PBEsol run on Cd3Zn3S2Te2Se2 (space group Pm) finished: hole effective mass (harmonic mean over directions) = 0.175 m_e, formation energy referenced to the Pm phases of Cd3Zn3S2Se4 and Cd3Zn3S2Te4 = 0.009 meV per atom
HSE06 run on ordered CdSe0.25Te0.75 (space group Amm2) finished: hole effective mass (harmonic mean over directions) = 0.252 m_e